{"formula": "AlCuMg2Se4(110)", "sg": "I-42m, no. 121", "case": "outermost layer CuAlSe2, subsurface Mg2Se2, from the bulk band edges", "xc": "DFT (r2SCAN)", "valence band maximum below the vacuum level [eV]": 5.65}
{"formula": "Ba3P6Si4", "sg": "P2_1/m, no. 11", "case": "As_P, site 2e at 0.1 0.25 0.41, in the growth that favours it most", "xc": "r2SCAN with HSE06 band edges", "defect formation energy at the valence band maximum (q = +2) [eV]": 0.83, "defect formation energy at the valence band maximum (q = +1) [eV]": 0.36, "defect formation energy at the valence band maximum (q = 0) [eV]": 0.00}
{"formula": "MgSe2Zn", "sg": "Pmc2_1, no. 26", "case": "Mg_Zn, in the growth that favours it most", "xc": "r2SCAN+rVV10 with HSE06 band edges", "defect formation energy E^f for a mid-gap Fermi level [eV]": -0.02}
{"formula": "shandite-type Pb2Pd3Se2", "xc": "DFT (r2SCAN)", "DOS at E_F with SOC [per eV per atom]": 0.42}